Calculated properties

| compound | space group | case | method | remark | electron effective mass m* [m₀] | experiment |
|---|---|---|---|---|---|---|
| Pb2HfTiO6 | P4/mmm | on the lattice of Pb2HfZrO6 | DFT-LDA | doubtful | 0.76 | - |
| Zn5S2Se3 | I-4m2, no. 119 | under biaxial strain of +1.5% in the (100) plane | PBE+D3(BJ) | - | 0.12 | - |
| CdZnGa4O8 | F-43m | -3.6% biaxial strain in the (110) plane, other dimensions held | GGA-PBEsol | - | 0.25 | - |
| GeSi3 | Pmn2_1, no. 31 | under biaxial strain of +0.75% in the (001) plane | GFN1-xTB (tight binding) | doubtful | 0.33 | - |
| MgCdZnO3 | Cm, no. 8 | - | r²SCAN | - | 0.23 | - |
| MgCdZn2O4 | Amm2 | +1.2% biaxial strain in the (001) plane | MS2 | - | 0.18 | - |
| Hf3S4Se2 | - | two-dimensional structure | WC | doubtful | 0.40 | - |
| BeZnSTe | Cm | - | r²SCAN | doubtful | 0.38 | - |
| zinc-blende GaN | F-43m | - | GGA-PBE | - | 0.14 | electron mass = 0.15 m_e (zincblende) |
| La2GaAlO6 | P4/mmm, no. 123 | - | GGA-PBE | - | 0.57 | - |
| SnGeSi2O8 | P1 | - | GGA-PBE | - | 0.73 | - |
| Y3NbO7 | Cmmm, no. 65 | at a pressure of 10 GPa | GLLB-SC | doubtful | 1.09 | - |
| Sc3AlO6 | Cm | +0.8% uniaxial strain along [010] | GGA-PBE | - | 1.67 | - |
| HfPtS4 | P2/m | - | PBE+D3(BJ) | - | 0.43 | - |
| Sr2AlNbO6 | P4/mmm | - | PBE+rVV10L | doubtful | 0.39 | - |
| HfTiO4 | Pnc2, no. 30 | (001)-plane biaxial strain: +2.4%, cell clamped out of plane | GGA-PBE | - | 1.99 | - |